[DFT-r2SCAN] Sc2GaAs [Cmcm], (101) surface: surface energy σ = 1.00 J/m^2
[DFT-r2SCAN] Ir2BrCl5 (010) surface [Cm, no. 8]: surface energy σ = 0.67 J/m^2
[Meep, on r2SCAN] Ti4MnPd3 intermetallic [P4/mmm, no. 123]: WGP ER (λ = 365 nm) = 34.6 dB, WGP transmittance at 365 nm = 65 %
[r2SCAN, with independent particles] Au6Zn8Sn [R-3]: k (film, λ = 193 nm) = 1.43, film RI at 193 nm = 0.94, film thickness required to reach an optical density of 3 at 193 nm = 79 nm